Computed values

Q: What does B2GP-PLYP-D3(BJ)//ωB97X-D3(BJ) give for the dissociative attachment process e + ZrH₂F → F⁻ + ZrH₂ in the gas phase (remark: not checked against measurements)?
A: The thermodynamic threshold energy at 0 K is 3.59 eV.

Task: estimate the r²SCAN result for a suspended (111)-oriented film, 0.81 nm in thickness, of RhSi (space group P2₁3) (12 atomic layers, unlike faces with the top one Rh-terminated and cut 0.81 Å above the next Si layer, 300 K, current along [10-1]) (remark: not checked against measurements; very sensitive to the Fermi level).
Answer: G_ball/W (ΔEF = -0.2 eV) 2.64 G₀/nm, G_ball/W (ΔEF = -0.1 eV) 3.75 G₀/nm, G_ball/W (ΔEF = +0.1 eV) 1.31 G₀/nm and G_ball/W (ΔEF = +0.2 eV) 0.0780 G₀/nm

Q: What does RPBE//r²SCAN+rVV10 give for the reaction Mo(hfac)* + Hhfac(g) → Mo(hfac)2* + 0.5 H2(g) at the added Mo atom (originally bonded to 4 Mo) on Mo(110) surface with an adatom (1.75 nm² cell) (remark: not checked against measurements; a state may be metastable)?
A: The ΔE of ligand uptake is -1.78 eV.

Q: What does scalar-relativistic r²SCAN give for an isolated pair of neutral S and Re atoms (lowest electronic state found, spin-unrestricted)?
A: The 2M_S at R = 0.25 Å is 1, the 2M_S at R = 0.3 Å is 3, the 2M_S at R = 0.35 Å is 3, the 2M_S at R = 0.4 Å is 1, the 2M_S at R = 0.45 Å is 1 and the 2M_S at R = 0.5 Å is 1.

Task: estimate the harmonic transition-state theory on RPBE//rev-vdW-DF2 result for the reaction Ti(CH3CH(CH3)O)4(NH)* → Ti(CH3CH(CH3)O)4* + NH* on N/Ti-terminated TiN(100) (remark: the barrier may be too low, as DFT didn't follow the whole path).
Answer: log10 of the forward rate constant in s⁻¹ at 200 °C -5.4, log10 of the forward rate constant in s⁻¹ at 300 °C -2.2, log10 of the forward rate constant in s⁻¹ at 400 °C -0.1 and common logarithm of the rate constant of the back reaction in s⁻¹ per site, at 300 °C and unit coverages 3.6

Q: What does RPBE on rev-vdW-DF2 geometries give for one Ni atom on free-standing monolayer 1H-TaS2 with two S vacancies, one in each face and as close as they can be (remark: the same calculation in r2SCAN+rVV10 missed its lab check)?
A: The −ΔE_ads at the most stable site, relative to the free atom is 4.19 eV, the penetration transition-state energy vs. free atom is -3.13 eV, the energy change from an adatom on the pristine sheet to the most stable site is -0.73 eV and the energy relative to an adatom on the pristine sheet at the transition state for passing through is 0.32 eV.

Task: estimate the PBE0-D3(BJ)//ωB97X-D3(BJ) result for InF(OH)₂ → In(OH)₂ + F (gas phase) (remark: not checked against measurements).
Answer: bond strength (BDE, 0 K) 4.41 eV

Task: estimate the PBEsol ΔSCF on r²SCAN+rVV10 geometries result for a surface N atom (bonded to 2 H and Si, and to Al of the adsorbate; donating an H bond to N; level with the adsorbate-free surface's top heavy atom; one of 2 alike) beside the adsorbed product of the step N-H* + AlEt3 → N-AlEt2* + C2H6 on β-Si₃N₄ (0001) with surface densities of 6.0 nm⁻² for NH₂ and 6.0 nm⁻² for NH (coverage 0.67 per nm²) (remark: its lab check passed, but had no case like this; the product may have lower forms).
Answer: N 1s core-level binding energy (CLBE, from the surface's pre-adsorption vacuum level, aligned to one measured peak) 402.48 eV and ΔBE(N 1s) vs. the substrate peak 1.92 eV

Q: What does r²SCAN on r²SCAN+rVV10 geometries give for a C atom (in C2H3O2; bonded to 2 O and C) of reacted acetic acid (split into C2H3O2 (on Zr) and H (on O)) on OH-terminated m-ZrO₂(-111) (4.5 bridging OH nm⁻²) (coverage 0.75 per nm²) (remark: other products may be lower)?
A: The ground-state Bader charge of C is 1.66 e.

Q: What does r²SCAN + Landauer transport give for CsCl-type NiAl(110) / 3.4 O atoms nm⁻² / CsCl-type NiAl(110) (listed from the bottom up, close-packed rows parallel) (remark: this method missed its lab check on sharp joins of pure metals; an idealized interface)?
A: The resistance-area product is 0.906 fΩ m², the mean probability of electron backscattering at the interface is 48.2 % and the specific Landauer conductance (per unit area) is 0.5318 ×10¹⁵ S/m².

Task: estimate the r²SCAN ΔSCF on r²SCAN+rVV10 geometries result for an F atom (bonded to Si of the surface; accepting an H bond from F) of reacted XeF2 (split into Xe (with no bond to the surface), HF (with H from the slab, with no bond to the surface) and F (on Si)) on 4H-SiC(0001) with a full monolayer of hydrogen atop the surface silicon atoms (coverage 1.02 per nm²) (remark: not checked against measurements; other products may be lower).
Answer: ΔBE(F 1s) vs. F bonded to Xe in XeF₂(g) 0.02 eV, F 1s XPS shift due to initial-state effects, relative to Xe-bound F in XeF₂ vapor 0.87 eV and final-state term of ΔBE(F 1s) vs. gas-phase XeF₂ (reference F bonded to Xe) -0.85 eV

Task: estimate the r²SCAN result for a Zn atom (bonded to 4 O; 3.29 Å from the defect) at interstitial H (charge +1; as a hydroxyl; nearest metals Ga at 2.5 Å, Zn at 2.5 Å, Zn at 2.6 Å, Zn at 2.7 Å and In at 2.8 Å) in amorphous In-Ga-Zn-O (In:Ga:Zn = 1:1:4) (remark: not checked against measurements; a learned potential made the glass; without the cell's charged background, about 0.2 eV higher per unit of positive charge; with the core hole its sign may differ).
Answer: initial-state Zn 1s core-level binding energy shift relative to the Zn average in the defect-free film -0.22 eV and Zn 1s binding energy shift without final-state effects, relative to the same atom in the absence of the defect 0.01 eV